According to HSE06 (partly with r²SCAN force constants) + T-matrix and Boltzmann transport, Cd on Mg's site in MgO [Fm-3m] (neutral) (remark: the same calculation in r2SCAN missed its lab check) has a defect concentration for a 10% reduction in lattice thermal conductivity at room temperature of 2.7e+19 cm^-3 and a defect concentration for a 50% reduction in lattice thermal conductivity at room temperature of 4.5e+20 cm^-3. According to PBEsol (partly with r²SCAN force constants) + T-matrix and Boltzmann transport, Si on Al's site in zinc-blende AlP [F-43m] (charge +1, no free-carrier scattering) (remark: the same calculation in r2SCAN missed its lab check on dopants that give free carriers; the defect's scattering is probably a little low) has a defect concentration for a 10% reduction in lattice thermal conductivity at room temperature of 7.8e+19 cm^-3. At the PBEsol (partly with r²SCAN force constants) + T-matrix and Boltzmann transport level, a substitutional sulfur dopant (S_Ge) in Ge (charge state +1, 1 unpaired electron, free-carrier scattering neglected) (remark: the same calculation in r2SCAN missed its lab check on dopants that give free carriers; leaves out scattering by the defect's spin or reorientation; from a small supercell, whose images affect the defect strongly; the host's gap nearly or wholly closes in this functional; sensitive to a small gap between the defect's levels) shows a defect concentration for a 10% reduction in lattice thermal conductivity at room temperature of 1.6e+19 cm^-3 and a defect concentration for a 50% reduction in lattice thermal conductivity at room temperature of 2.4e+20 cm^-3. According to PBEsol (partly with r²SCAN force constants) + T-matrix and Boltzmann transport, indium incorporated on the beryllium sublattice (In_Be) in α-BeO (q = +1, without phonon-carrier scattering, orientational average) (remark: the same calculation in r2SCAN missed its lab check on dopants that give free carriers; the defect's scattering is probably a little low; from a small supercell, whose images affect the defect strongly) has a defect concentration for a 10% reduction in lattice thermal conductivity at room temperature of 5e+18 cm^-3 and a defect concentration for a 50% reduction in lattice thermal conductivity at room temperature of 6.9e+19 cm^-3. According to r²SCAN + T-matrix and Boltzmann transport, an interstitial copper atom (Cu_i) in 3C-SiC (charge state +1, free-carrier scattering neglected) (remark: this method missed its lab check on dopants that give free carriers; the defect's scattering is probably a little low; may not be converged in the phonon mesh) has a defect concentration for a 10% reduction in lattice thermal conductivity at room temperature of 2.6e+18 cm^-3 and a defect concentration for a 50% reduction in lattice thermal conductivity at room temperature of 7.2e+19 cm^-3. According to HSE06 (partly with r²SCAN force constants) + T-matrix and Boltzmann transport, a vacancy on Sb's site in AlSb [F-43m] (charge +3, no free-carrier scattering) (remark: the same calculation in r2SCAN missed its lab check on dopants that give free carriers; the defect's scattering is probably a little low; a lower structure may have been missed; this charge state may not be the stable one) has a defect concentration for a 10% reduction in lattice thermal conductivity at room temperature of 1.4e+18 cm^-3 and a defect concentration for a 50% reduction in lattice thermal conductivity at room temperature of 1.6e+19 cm^-3. According to PBEsol (partly with r²SCAN force constants) + T-matrix and Boltzmann transport, B on Zr's site in monoclinic ZrO2 [P21/c] (charge -1, B relaxed off the site, like an interstitial beside a vacancy, no free-carrier scattering, averaged over directions) (remark: the same calculation in r2SCAN missed its lab check on dopants that give free carriers; the defect's scattering is probably a little low; the host's anharmonic force constants fit less well than usual) has a defect concentration for a 10% reduction in lattice thermal conductivity at room temperature of 3.5e+19 cm^-3 and a defect concentration for a 50% reduction in lattice thermal conductivity at room temperature of 5.1e+20 cm^-3. According to HSE06 (partly with r²SCAN force constants) + T-matrix and Boltzmann transport, beryllium incorporated on the indium sublattice (Be_In) in InAs (charge state -1, free-carrier scattering neglected) (remark: the same calculation in r2SCAN missed its lab check on dopants that give free carriers; the defect's scattering is probably a little low) has a defect concentration for a 10% reduction in lattice thermal conductivity at room temperature of 2e+19 cm^-3 and a defect concentration for a 50% reduction in lattice thermal conductivity at room temperature of 2.9e+20 cm^-3. At the PBEsol (partly with r²SCAN force constants) + T-matrix and Boltzmann transport level, cerium incorporated on the aluminum sublattice (Ce_Al) in sapphire (Al2O3) (q = +1, without phonon-carrier scattering, orientational average) (remark: the same calculation in r2SCAN missed its lab check on dopants that give free carriers; the defect's scattering is probably a little low; may not be converged in the phonon mesh) shows a defect concentration for a 10% reduction in lattice thermal conductivity at room temperature of 1.4e+19 cm^-3 and a defect concentration for a 50% reduction in lattice thermal conductivity at room temperature of 2.4e+20 cm^-3. According to PBEsol (partly with r²SCAN force constants) + T-matrix and Boltzmann transport, a vacancy on O's site in α-Ga2O3 [#167] (q = +2, without phonon-carrier scattering, orientational average) (remark: the same calculation in r2SCAN missed its lab check on dopants that give free carriers; the defect's scattering is probably a little low; the change in the bonds probably reaches beyond the atoms calculated; a lower structure may have been missed; this charge state may not be the stable one) has a defect concentration for a 10% reduction in lattice thermal conductivity at room temperature of 6.4e+19 cm^-3 and a defect concentration for a 50% reduction in lattice thermal conductivity at room temperature of 9.1e+20 cm^-3. At the PBEsol (partly with r²SCAN force constants) + T-matrix and Boltzmann transport level, zirconium incorporated on the silicon sublattice (Zr_Si) in zinc-blende GeSi (ordered structure, neutral charge state, off-center Zr) (remark: the same calculation in r2SCAN missed its lab check; from a small supercell, whose images affect the defect strongly; the real, disordered material conducts heat much less well) shows a defect concentration for a 10% reduction in lattice thermal conductivity at room temperature of 1.5e+18 cm^-3 and a defect concentration for a 50% reduction in lattice thermal conductivity at room temperature of 2.7e+19 cm^-3. At the r²SCAN + T-matrix and Boltzmann transport level, carbon incorporated on the phosphorus sublattice (C_P) in InP (charge state -1, free-carrier scattering neglected) (remark: this method missed its lab check on dopants that give free carriers; the defect's scattering is probably a little low) shows a defect concentration for a 10% reduction in lattice thermal conductivity at room temperature of 1.4e+19 cm^-3 and a defect concentration for a 50% reduction in lattice thermal conductivity at room temperature of 2.3e+20 cm^-3. According to r²SCAN + T-matrix and Boltzmann transport, a substitutional gadolinium dopant (Gd_Si) in Si (defect charge +1, Gd in a relaxed off-site position, scattering by free carriers excluded) (remark: this method missed its lab check on dopants that give free carriers) has a defect concentration for a 10% reduction in lattice thermal conductivity at room temperature of 1.2e+18 cm^-3 and a defect concentration for a 50% reduction in lattice thermal conductivity at room temperature of 2.5e+19 cm^-3. According to r²SCAN + T-matrix and Boltzmann transport, silicon incorporated on the aluminum sublattice (Si_Al) in AlN (q = +1, without phonon-carrier scattering, orientational average) (remark: this method missed its lab check on dopants that give free carriers; the defect's scattering is probably a little low) has a defect concentration for a 10% reduction in lattice thermal conductivity at room temperature of 9.3e+19 cm^-3. At the r²SCAN + T-matrix and Boltzmann transport level, Mn on Ga's site in zinc-blende GaAs [F-43m] (charge -1, 5 unpaired electrons, no free-carrier scattering) (remark: this method missed its lab check on dopants that give free carriers; the defect's scattering is probably a little low; leaves out scattering by the defect's spin or reorientation) shows a defect concentration for a 10% reduction in lattice thermal conductivity at room temperature of 2.7e+19 cm^-3 and a defect concentration for a 50% reduction in lattice thermal conductivity at room temperature of 4.4e+20 cm^-3. According to PBEsol (partly with r²SCAN force constants) + T-matrix and Boltzmann transport, an interstitial zinc atom (Zn_i) in GaP (charge state +2, free-carrier scattering neglected) (remark: the same calculation in r2SCAN missed its lab check on dopants that give free carriers; the defect's scattering is probably a little low) has a defect concentration for a 10% reduction in lattice thermal conductivity at room temperature of 2.3e+18 cm^-3 and a defect concentration for a 50% reduction in lattice thermal conductivity at room temperature of 4.5e+19 cm^-3. At the HSE06 (partly with r²SCAN force constants) + T-matrix and Boltzmann transport level, Cl on O's site in bixbyite In2O3 [Ia-3] (charge +1, no free-carrier scattering) (remark: the same calculation in r2SCAN missed its lab check on dopants that give free carriers; the defect's scattering is probably a little low) shows a defect concentration for a 10% reduction in lattice thermal conductivity at room temperature of 1.1e+20 cm^-3. At the r²SCAN + T-matrix and Boltzmann transport level, selenium incorporated on the oxygen sublattice (Se_O) in ZnO (direction-averaged value for charge-neutral defects) (remark: this method missed its lab check) shows a defect concentration for a 10% reduction in lattice thermal conductivity at room temperature of 1.3e+19 cm^-3 and a defect concentration for a 50% reduction in lattice thermal conductivity at room temperature of 2.6e+20 cm^-3. At the HSE06 (partly with r²SCAN force constants) + T-matrix and Boltzmann transport level, an interstitial iron atom (Fe_i) in C [#227] (charge state -1, 1 unpaired electron, free-carrier scattering neglected) (remark: the same calculation in r2SCAN missed its lab check on dopants that give free carriers; leaves out scattering by the defect's spin or reorientation; rough, as its spin state depends on the k-points) shows a defect concentration for a 10% reduction in lattice thermal conductivity at room temperature of 7.2e+17 cm^-3 and a defect concentration for a 50% reduction in lattice thermal conductivity at room temperature of 8.1e+18 cm^-3. According to PBEsol (partly with r²SCAN force constants) + T-matrix and Boltzmann transport, Y on In's site in ZnInGaO4 [R3m] (ordered model, neutral, averaged over directions) (remark: the same calculation in r2SCAN missed its lab check; the real, disordered material conducts heat much less well) has a defect concentration for a 10% reduction in lattice thermal conductivity at room temperature of 4.9e+20 cm^-3. At the PBEsol (partly with r²SCAN force constants) + T-matrix and Boltzmann transport level, a vacancy on N's site in BN [F-43m] (charge +3, no free-carrier scattering) (remark: the same calculation in r2SCAN missed its lab check on dopants that give free carriers; the defect's scattering is probably a little low; a lower structure may have been missed; this charge state may not be the stable one) shows a defect concentration for a 10% reduction in lattice thermal conductivity at room temperature of 4e+18 cm^-3 and a defect concentration for a 50% reduction in lattice thermal conductivity at room temperature of 5.2e+19 cm^-3. According to HSE06 (partly with r²SCAN force constants) + T-matrix and Boltzmann transport, F on P's site in zinc-blende BP [F-43m] (neutral, F relaxed off the site) (remark: the same calculation in r2SCAN missed its lab check; from a small supercell, whose images affect the defect strongly) has a defect concentration for a 10% reduction in lattice thermal conductivity at room temperature of 1.3e+18 cm^-3 and a defect concentration for a 50% reduction in lattice thermal conductivity at room temperature of 2.3e+19 cm^-3. According to PBEsol (partly with r²SCAN force constants) + T-matrix and Boltzmann transport, In on Al's site in zinc-blende AlAs [F-43m] (neutral) (remark: the same calculation in r2SCAN missed its lab check) has a defect concentration for a 10% reduction in lattice thermal conductivity at room temperature of 3.8e+18 cm^-3 and a defect concentration for a 50% reduction in lattice thermal conductivity at room temperature of 8.1e+19 cm^-3. At the HSE06 (partly with r²SCAN force constants) + T-matrix and Boltzmann transport level, tantalum incorporated on the silicon sublattice (Ta_Si) in β-Si3N4 (q = +1, without phonon-carrier scattering, orientational average) (remark: the same calculation in r2SCAN missed its lab check on dopants that give free carriers; the defect's scattering is probably a little low; this method makes the pure crystal's conductivity far too high; a defect's relative effect may be much too large) shows a defect concentration for a 10% reduction in lattice thermal conductivity at room temperature of 1.5e+18 cm^-3 and a defect concentration for a 50% reduction in lattice thermal conductivity at room temperature of 2.8e+19 cm^-3. According to HSE06 (partly with r²SCAN force constants) + T-matrix and Boltzmann transport, Ag on Ga's site in wurtzite GaN [P63mc] (charge -2, no free-carrier scattering, averaged over directions) (remark: the same calculation in r2SCAN missed its lab check on dopants that give free carriers; the defect's scattering is probably a little low) has a defect concentration for a 10% reduction in lattice thermal conductivity at room temperature of 3.1e+18 cm^-3 and a defect concentration for a 50% reduction in lattice thermal conductivity at room temperature of 5.6e+19 cm^-3. At the r²SCAN + T-matrix and Boltzmann transport level, H on N's site in wurtzite InN [P63mc] (charge +2, no free-carrier scattering, averaged over directions) (remark: this method missed its lab check on dopants that give free carriers; the defect's scattering is probably a little low; rough, as an atom is too loosely held to be harmonic) shows a defect concentration for a 10% reduction in lattice thermal conductivity at room temperature of 2.2e+18 cm^-3 and a defect concentration for a 50% reduction in lattice thermal conductivity at room temperature of 3.6e+19 cm^-3. At the PBEsol (partly with r²SCAN force constants) + T-matrix and Boltzmann transport level, calcium incorporated on the hafnium sublattice (Ca_Hf) in monoclinic HfO2 [#14] (q = -2, without phonon-carrier scattering, orientational average) (remark: the same calculation in r2SCAN missed its lab check on dopants that give free carriers; the defect's scattering is probably a little low; the host's anharmonic force constants fit less well than usual) shows a defect concentration for a 10% reduction in lattice thermal conductivity at room temperature of 7.9e+19 cm^-3.